{"compound": "S/W(211) (single adatom)", "method": "PBEsol", "distance to the nearest W atom (at the easiest hop's saddle) [Å]": 2.45, "height above the clean surface's outermost atom (at the easiest hop's saddle) [Å]": 1.11, "Bader charge (at the easiest hop's saddle) [e]": -0.86, "magnitude of its Hirshfeld spin moment (at the easiest hop's saddle) [μB]": 0.00}